First-principles data

Calculations on Ga4As3N (Pm-3m, no. 221) with HSE06 hybrid DFT yield a theoretical Eg of 0.00 eV. With r2SCAN meta-GGA, we obtain for hollandite-type MnO2 (110) (13.7 Å thick layer) (remark: not the ground state) a CBM depth below vacuum of 7.11 eV. Measurements on MnO2 (β, P42/mnm) find an electron affinity of 5.29 eV (pyrolytic, n-type, high vacuum after heat treatment). With r2SCAN meta-GGA, we obtain for CsCl-type OsSi a density of electronic states g(E) within roughly 0.4 eV on either side of the Fermi level of 0.127 states/eV per atom. With r2SCAN meta-GGA, we obtain for a neutral vacancy on the nitrogen sublattice (VN) (site 6 of 6) in Sc2GaAl3N6 (P3m1, no. 156) (supercell size: 48 atoms) an average outward movement of the atoms coordinating the defect site of 0.055 Å and a maximum host-atom displacement Δr_max of 0.070 Å.